DFT results

- TiO2 glass, reaction Ti-O + H2 → Ti-H + H-O of one molecule with one Ti-O bond, at one 1.92 Å bond picked as typical, with the attacked Ti bonded to 6 O, and the leaving O to 3 Ti at angles of 97° and 155° to the bond: rev-vdW-DF2 on r2SCAN+rVV10 geometries (remark: barely checked against measurements; a learned potential made the glass; other bonds change too; probably about 0.2 eV too low, to judge by coupled cluster on molecules; the search is unsure in glasses with a metal; reducing the cations instead may be far more favourable; the attacked bond doesn't fully break) energy of the transition state with respect to the separated reactants (free molecule and glass) 2.17 eV, transition-state energy above the molecule's lowest state beside the bond 1.47 eV
- fluorinated (010)-oriented beta-phase Ga2O3, fluorine areal density 11.6×10¹⁴ cm⁻², ligand transfer F* + AlCl(CH3)2 → CH3* + AlFCl(CH3), which hands CH3 to a top Ga atom (originally bonded to 3 F and 2 O), 1.37 nm² cell: rev-vdW-DF2//r2SCAN+rVV10 (remark: r2SCAN+rVV10 missed its lab check on barriers; a higher saddle may lie on the way; the saddle covers only a later part of the step; the saddle covers only part of the step; the saddle may be that of another motion; the surface is metastable, as it has a lower form) barrier for the reverse step, starting from the adsorbed products 0.24 eV
- AlF3(ads) on Mo(321): detailed balance with unit sticking on r2SCAN+rVV10//rev-vdW-DF2 (remark: the same calculation in rev-vdW-DF2 missed its lab check on binding energies) desorption rate constant at 200 °C, log10(k/s⁻¹) -15.7, desorption rate constant at 300 °C, log10(k/s⁻¹) -10.2, desorption rate constant at 400 °C, log10(k/s⁻¹) -6.3
- polar orthorhombic (Pca21) HfO2 with Bi on 12.5% of the cation sites and compensating vacancies on 3.12% of the O sites, stress-free, one quasi-random Hf28Bi4O62 cell: HSE06 hybrid DFT one third of the trace of the static dielectric tensor at fixed strain 24.1, εaa(0) at fixed strain, a being the long axis 21.3, κ along b (static, fixed strain) 24.7, κ along the polar axis c (static, fixed strain) 26.4
- interstitial O in a stack of amorphous SiO2 between W(110) electrodes with 1.8 more O per nm², 2.0 Å from the electrode's outer plane at interface 2, 8.8×10¹³ per cm²: DFT (PBEsol) (remark: one site in one model) number of electrons the electrode gains from the defect, from Bader analysis -0.31, Bader charge of the O atom -1.40 e
- α-quartz SiO2, B_Si–Cu_i complex, charge +1, spin 1/2, about C1 symmetry, nucleus: Si with 4 O at 1.60 to 1.66 Å, 3.4 Å from the atom with the most spin: DD-PBE0 on HSE06 geometries N↑ − N↓ in the atom's Voronoi cell 0.002 electrons
- MgO in Fm-3m, P_O defect, net spin 0 μB at charge +5 and 1 μB at charge +4: HISS (remark: it has rearranged away from the named sites; one charge is never the lowest (negative U); an unsure charge correction; the carrier changes its orbital on the way; one vibration describes it poorly; such barriers missed their lab check, and real ones can be far lower) Eb (Marcus), electron capture, q = +5 0.41 eV, classical hole capture barrier at charge +4 from the configuration coordinate diagram 0.16 eV, nonradiative hole capture barrier in the Marcus approximation, charge state +4 before capture 0.00 eV
- InGaZnO4 in the amorphous phase, Zn atom (neighbours O at 1.91, 1.93, 2.09, 2.14 and 2.35 Å; nearest metal In at 2.96 Å; 2.59 Å from the defect) at interstitial H (charge +1; as a hydroxyl; nearest metals Zn at 2.4 Å, Zn at 2.5 Å, Zn at 2.6 Å, In at 2.7 Å and Zn at 2.9 Å): r2SCAN ΔSCF (remark: not checked against measurements; a learned potential made the glass; includes a lasting rearrangement of the glass; without the cell's charged background, about 0.2 eV higher per unit of positive charge) Zn 2p chemical shift in binding energy, referenced to the average of all Zn sites in the defect-free film -0.36 eV
- a-InGaZnO (In:Ga:Zn = 2:2:1) with one O atom replaced by N, at an O site originally bonded to In at 2.10 Å, In at 2.11 Å, In at 2.16 Å, In at 2.65 Å: r2SCAN meta-GGA (remark: a learned potential made the glass; not checked against measurements, and a related check on crystals missed; a single hole may be bound too weakly; one site in one model) U_eff -0.13 eV
- amorphous multicomponent oxide with In, Ga and Zn cations in a mole ratio of 2:1:1, O vacancy holding two H (charge +1; as two H on metals; the missing O was bonded to 1 In, 1 Ga and 1 Zn; nearest metals Zn at 1.7 Å, Ga at 2.0 Å, In at 2.3 Å, Ga at 2.8 Å and Zn at 3.6 Å): r2SCAN meta-GGA (remark: not checked against measurements; a learned potential made the glass; the structure isn't a minimum in HSE06; this form is never the stable one in HSE06) root-mean-square width of the entire electron spin resonance spectrum arising from indium, gallium and hydrogen hyperfine interactions 17.3 mT, standard deviation of the complete electron paramagnetic resonance line shape from hyperfine coupling to all indium, gallium and hydrogen nuclei but the single largest contributor 12.9 mT, spin-density participation ratio normalised to a cell of about 170 atoms 0.056
- Ge (Fd-3m) with As on 0.781% of the Ge sites (3.4×10²⁰ cm⁻³), periodic array of neutral dopants, at the undoped r2SCAN lattice, no spin-orbit coupling, conduction band edge taken at L: r2SCAN meta-GGA (remark: not checked against measurements) shift with doping of the lowest-lying state of the split conduction band minimum (CBM) -0.255 eV, spectral weight of the lowest level of the split conduction band edge 11 %, energy of the second-lowest split conduction-band-edge level in the doped crystal relative to the undoped edge -0.026 eV, spectral weight carried by the second-lowest level arising from the conduction-band-edge splitting 85 %
- monoclinic HfO2, Cr_Hf defect, net spin 1 μB at charge +1 and 2 μB at charge 0: DD-r2SCAN (remark: such values missed their lab check) vertical emission energy for radiative electron capture at charge state +1 4.39 eV
- [Zr(C2H3O2)(OH)3(H2O)2](aq), distorted octahedral, singlet, ligand bound by 1 carboxyl O; ligand, in any protonation state: acetate: ωB97M-V/SMD//B3LYP-D4 with no outer waters IAO-derived charge on the zirconium atom 1.72 e, intrinsic atomic orbital charge on the acetate ligand -0.58 e, mean IAO fragment charge per aquo ligand 0.12 e, ⟨q_IAO⟩ of the OH ligands -0.46 e, highest IAO charge on any H atom 0.437 e
- NH3 adsorbed on β-Si3N4(0001) with 6.0 Cl and 6.0 NH per nm², coverage 0.67 per nm², intact: r2SCAN+rVV10 net Bader charge of the adsorbate 0.01 e, adsorption-induced vacuum level shift -0.32 eV
- Ru(0001)-p(2×2)-O (θ = 1/4, hcp sites), Ti atom (in Cl3Ti; bonded to 3 Cl, and to 2 O and Ru of the surface) of reacted TiCl4 (split into Cl3Ti (on O and Ru) and Cl (on Ru)), coverage 0.99 per nm²: PBEsol ΔSCF on r2SCAN+rVV10 geometries (remark: its lab check passed, but had no case like this; its calibration, in a metal, may not carry over; other products may be lower; less sure for a transition metal in a compound) Ti 2p3/2 core-level binding energy relative to EF (calibrated against one experimental peak) 455.40 eV
- the reaction MoOI* → MoO* + I* on Si-terminated Mo3Si(110): harmonic transition-state theory on r2SCAN+rVV10//rev-vdW-DF2 (remark: the same calculation in rev-vdW-DF2 missed its lab check on barriers) log10 of the forward rate constant in s⁻¹ at 200 °C 5.0, log10 of the forward rate constant in s⁻¹ at 300 °C 6.3, log10 of the forward rate constant in s⁻¹ at 400 °C 7.2, lg(k_rev/s⁻¹) at 300 °C, site-normalised, unit coverages 12.2
- gas-phase dissociative ionization e⁻ + ZrMe3 → ZrMe2 + CH3⁺ + 2 e⁻: r2SCAN-D4//ωB97X-D3(BJ) (remark: not checked against measurements; a ground state's spin is unsure) Eth (thermochemical, 0 K) 13.13 eV
- Si(100)-2×1:H, with a single H on every dimer atom, reaction Si-H* + Hf(NMe2)4 → Si-NMe2* + HfH(NMe2)3 (Hf(NMe2)4 = tetrakis(dimethylamido)hafnium) at a full inhibitor layer of butylphosphonic acid (bound by BuPO3H2 + H* → PC4H10O3* + H2; 5.1 per nm²), 1.18 nm² cell: optB88-vdW//r2SCAN+rVV10 (remark: not checked against measurements; a surface atom is drawn up, over an unknown barrier; from a constrained structure, not a true saddle; other bonds change too) transition-state energy relative to the separated reactants 4.62 eV, reaction barrier from the adsorbed state 5.60 eV
- SrZnSb2 in Pnma, r2SCAN structure, axes b < c < a: r2SCAN meta-GGA (remark: without dispersion, so weakly bound layers or chains may lie too far apart; its Fermi surface is small, so slight doping could change this greatly) specific Sharvin conductance, (111) plane 0.0193 ×10¹⁵ S/m²
- the aqueous cleavage of the Si-N bond of SiH2(NH2)-NHSiH3 (a cluster model of hydrogen-rich nitride or polysilazane) by HF with H3O⁺, 3 further explicit waters, etchant at 1 mol/L, its parts already together, associative path: LC-ωPBE-D3(BJ)/SMD//B3LYP-D4 (remark: this method missed its lab check) Gibbs free energy of the reactant complex relative to the separated reactants at 25 °C -25.8 kJ mol⁻¹, ΔG for forming the first intermediate, an adduct, from the separate reactants at 25 °C -29.6 kJ mol⁻¹, free energy of the second transition state (4 hydrogen transfers) with respect to the isolated reactants at 25 °C -17.8 kJ mol⁻¹, ΔG of the second intermediate vs. separated reactants (adduct, 25 °C) -60.9 kJ mol⁻¹, relative Gibbs energy of TS3 at 25 °C (Si-F bond formation and H transfer, separated reactants = 0) -38.2 kJ mol⁻¹, free energy of adduct intermediate IM3 with respect to the isolated reactants at 25 °C -74.4 kJ mol⁻¹
- CO2(ads) on W(110): RPBE//rev-vdW-DF2 (remark: the same calculation in rev-vdW-DF2 missed its lab check on binding energies) G_ads (harmonic), 10 Pa, 200 °C 0.48 eV, G_ads (harmonic), 10 Pa, 300 °C 0.73 eV, G_ads (harmonic), 10 Pa, 400 °C 0.98 eV
- EtI adsorbed on hydroxylated monoclinic ZrO2(-111), with 4.5 bridging OH per nm², coverage 0.75 per nm², intact: r2SCAN+rVV10 (remark: not checked against measurements) adsorption energy (negative if bound) -0.75 eV
- bare TiN(100) surface, reaction Ru(EtCp)2 → C14H17Ru* + H* (by C-H scission, on the surface's metal atoms; Ru(EtCp)2 = bis(ethylcyclopentadienyl)ruthenium) at a full inhibitor layer of dichlorodimethylsilane (bound by SiMe2Cl2 → SiC2H6Cl* + Cl*; 1.7 per nm²), less one molecule per cell,, 1.78 nm² cell, gas at 10 Pa: transition-state theory on rev-vdW-DF2//r2SCAN+rVV10 (remark: not checked against measurements; assumes that the H is carried off; from a constrained structure, not a true saddle; its electronic state is in doubt; other bonds change too; with estimated vibrations) log10 of the net rate per site in s⁻¹ at 150 °C, for this reaction in the absence of competing ones 0.3, log10 of the net rate per site in s⁻¹ at 250 °C, for this reaction in the absence of competing ones 0.1, log10 of the net rate per site in s⁻¹ at 350 °C, for this reaction in the absence of competing ones -0.1
- the gas-phase dissociative electron attachment e⁻ + RuMeCl3 → RuMeCl2⁻ + Cl: ωB97M-V//ωB97X-D3(BJ) (remark: not checked against measurements; a ground state's spin is unsure) Eth (thermochemical, 0 K) -0.16 eV
- gas-phase reaction SiF4 → SiF3 + F: a collision-limit estimate on PBE0-D3(BJ) (remark: not checked against measurements) log10 of the upper limit to the high-pressure-limit rate constant (s⁻¹) at 200 °C -54.0, log10 of the upper limit to the high-pressure-limit rate constant (s⁻¹) at 300 °C -41.4, log10 of the upper limit to the high-pressure-limit rate constant (s⁻¹) at 400 °C -32.5
- the aqueous cleavage of the Sb-O bond of Sb(OH)2-OSb(OH)2 (a cluster model of the native oxide of a III-V compound of Sb) by OH⁻, 3 further explicit waters, etchant at 1 mol/L, an alternative to the lowest path found, associative path: r2SCAN-D4/SMD//B3LYP-D4 (remark: this method missed its lab check) activation free energy at 25 °C (largest rise from the reactants or any earlier minimum) 23.2 kJ mol⁻¹
- TaNiB2 in Pnma, r2SCAN structure, axes b < a < c: LAK + Boltzmann transport with a constant mean free path (remark: the same calculation in r2SCAN missed its lab check; so anisotropic that a polycrystal's value can lie far from the mean) apparent carrier concentration from the magnitude of the mean Hall coefficient at 295 K 1.15 ×10²² cm⁻³, Hall mobility at 295 K divided by the mean free path in nm 2.45 cm2/V·s
- gaseous BH(AsH3), name: (arsine)hydridoboron: ωB97M-V//ωB97X-D3(BJ) B 2p weight in the excess-electron MO of the rearranged anion 84 %, H 1s weight in the excess-electron MO of the rearranged anion 11 %, r.m.s. radius of the captured electron's orbital in the anion after structural rearrangement 2.0 Å
- reaction Co(CH3C(CH2)CH3)Cl* → CoCl* + CH3C(CH2)CH3* on Al/Co-terminated CoAl(110): rev-vdW-DF2 (remark: this method puts whole depositions too far uphill; the program warned about an electronic state) reaction energy for separately adsorbed reactants and products -0.23 eV
- 4-layer stack of BN in Ab Bc Ca Ac stacking, sites lettered from the bottom, anions in capitals: rev-vdW-DF2 with spin-orbit coupling (remark: not checked against measurements) valence-band maximum (VBM) at K vs. vacuum above the slab -5.759 eV, layer 1 character of the valence-band maximum (bottom layer = 1) 100 %, layer 2 character of the valence-band maximum (bottom layer = 1) 0.00 %, layer 3 character of the valence-band maximum (bottom layer = 1) 0.00 %, layer 4 character of the valence-band maximum (bottom layer = 1) 0.00 %, conduction band edge at M with respect to the vacuum level above the slab -1.740 eV
- clean Si(001)-2×1, with its top layer of As, reaction C (adatom) + As (top layer) → C (top layer) + As (adatom) (incorporation of an adatom), 2.36 nm² cell: r2SCAN+rVV10 mean C–host bond length (C as an adatom) 1.85 Å, average C–substrate bond length for C incorporated in the top layer 1.90 Å
- ZrO2 with the monoclinic P21/c structure, Y acceptors on 18.8% of the cation sublattice, O-site vacancies (4.69%) providing charge compensation, stress-free, one quasi-random Zr26Y6O61 cell: DFT (PBEsol) one third of the trace of the static dielectric tensor at fixed strain 19.5, mean electronic dielectric constant 5.00, smallest principal static relative permittivity, strain-clamped 17.3, intermediate principal low-frequency dielectric constant at constant strain, ionic plus electronic 20.0, largest principal static dielectric constant at fixed strain 21.3